Compound & Symmetry & System & Functional & Remark & Result \\
\hline
S & P3₂21 & +0.75% uniaxial strain along [0001] & PET-OMat-S+D3(BJ) (machine-learned potential) & - & energy relative to the unstrained cell 0.527 meV/atom; uniaxial stress, positive in tension 0.956 GPa \\
w-BN & P6₃mc & -2.4% uniaxial strain along [1-100] & GGA-PBEsol & - & energy relative to the unstrained cell 10.26 meV/atom; uniaxial stress, positive in tension -23.39 GPa \\
half-Heusler HfPtGe & F-43m & +3.6% uniaxial strain along [001] & rSCAN & - & energy relative to the unstrained cell 9.380 meV/atom; uniaxial stress, positive in tension 4.338 GPa \\
Ge₂SiC & Pmm2 & +3% biaxial strain in the (001) plane & r²SCAN & doubtful: the k-mesh, or the interpolation on it, may be too coarse & energy relative to the unstrained cell 17.75 meV/atom; mean in-plane stress, positive in tension 5.228 GPa \\
Sr2MnSnO6 & I4/m & +1.2% biaxial strain in the (001) plane & PET-OMat-S (machine-learned potential) & - & energy relative to the unstrained cell 2.916 meV/atom; mean in-plane stress, positive in tension 3.034 GPa \\
wurtzite BeO & P6₃mc & +3.6% shear strain between [0001] and [1-100] & GGA-PBEsol & - & energy relative to the unstrained cell 3.818 meV/atom; shear stress 4.919 GPa \\
AgAlSe₂ & P-4m2 & +2.4% biaxial strain in the (001) plane & r²SCAN & - & energy relative to the unstrained cell 5.544 meV/atom; mean in-plane stress, positive in tension 1.499 GPa \\
Sr₂HfO₄ & Pbam & +3% biaxial strain in the (001) plane & r²SCAN & - & energy relative to the unstrained cell 19.93 meV/atom; mean in-plane stress, positive in tension 6.828 GPa \\
ordered Mg₀.₆Zn₀.₄Te & I-4m2 & +2.25% uniaxial strain along [001], other dimensions held & GGA-PBEsol & - & energy relative to the unstrained cell 2.728 meV/atom; uniaxial stress, positive in tension 1.240 GPa \\
Ba₃Lu₄O₉ & R3 & -2.4% biaxial strain in the (10-10) plane & GGA-PBEsol & doubtful: two programs disagree under PBEsol & energy relative to the unstrained cell 12.87 meV/atom \\
CsCl-type PdAl & - & +1.2% biaxial strain in the (001) plane & r²SCAN & doubtful: the k-mesh, or the interpolation on it, may be too coarse & energy relative to the unstrained cell 0.781 meV/atom; mean in-plane stress, positive in tension 1.147 GPa \\
BaMg₂O₃ & Immm & -2.25% biaxial strain in the (010) plane, other dimensions held & r²SCAN & - & energy relative to the unstrained cell 12.70 meV/atom; mean in-plane stress, positive in tension -6.877 GPa \\
ZrV₂S₄Se₂ & P-3m1 & -2.25% biaxial strain in the (0001) plane & LDA & doubtful & energy relative to the unstrained cell 9.046 meV/atom; mean in-plane stress, positive in tension -3.388 GPa \\
Be2SSe & P-4m2 & +0.8% uniaxial strain along [110] & r²SCAN & - & energy relative to the unstrained cell 0.344 meV/atom; uniaxial stress, positive in tension 0.932 GPa \\
Rb₂YScSe₄ & P2/m & +2.4% uniaxial strain along [001] & AM05 & - & energy relative to the unstrained cell 3.201 meV/atom; uniaxial stress, positive in tension 1.454 GPa \\
Sc₃CuO₆ & P-1 & +1.5% biaxial strain in the (010) plane & MACE-MPA-0 (machine-learned potential) & - & energy relative to the unstrained cell 4.830 meV/atom; mean in-plane stress, positive in tension 4.520 GPa \\
HfSiC₂ & Pmc2₁ & -3.6% biaxial strain in the (001) plane, other dimensions held & PET-OMAD-S (machine-learned potential) & - & energy relative to the unstrained cell 53.72 meV/atom; mean in-plane stress, positive in tension -20.69 GPa \\
YScO₄ & Cm & +1% biaxial strain in the (010) plane & LDA & - & energy relative to the unstrained cell 1.601 meV/atom; mean in-plane stress, positive in tension 2.348 GPa \\
Cs₃AgTe & P6₃/m & -1.5% uniaxial strain along [0001], other dimensions held & SevenNet-0 (machine-learned potential) & - & energy relative to the unstrained cell 1.000 meV/atom; uniaxial stress, positive in tension -0.429 GPa \\
8H-SiC & P6₃mc & -3% uniaxial strain along [1-100] & r2SCAN+D3(BJ)-ATM & - & energy relative to the unstrained cell 14.80 meV/atom; uniaxial stress, positive in tension -15.46 GPa \\
RuO2 & P42/mnm & +3% biaxial strain in the (110) plane & GFN1-xTB (tight binding) & - & energy relative to the unstrained cell 18.34 meV/atom; mean in-plane stress, positive in tension 8.787 GPa \\
B₂S₃ & Cmc2₁ & +1% uniaxial strain along [100] & r2SCAN+D3(BJ) & - & energy relative to the unstrained cell 0.778 meV/atom; uniaxial stress, positive in tension 1.744 GPa \\
ordered Mg₀.₂₅Zn₀.₇₅O & P3m1 & +2.25% uniaxial strain along [0001] & r²SCAN & - & energy relative to the unstrained cell 2.520 meV/atom; uniaxial stress, positive in tension 3.369 GPa \\
CsAuSe₃ & C2/c & +2.4% shear strain between [001] and [010] & GGA-PBEsol & - & energy relative to the unstrained cell 0.243 meV/atom; shear stress 0.108 GPa \\